Calculated properties

SF7B (P31c) | the Bethe-Salpeter equation for an X-ray absorption spectrum (on r²SCAN's bands) | cross-section at the first peak of the S K edge by the Bethe-Salpeter equation 1.49 Mb
SF4 (Fdd2) | the Bethe-Salpeter equation for an X-ray absorption spectrum (on r²SCAN's bands) | cross-section at the first peak of the S K edge by the Bethe-Salpeter equation 0.69 Mb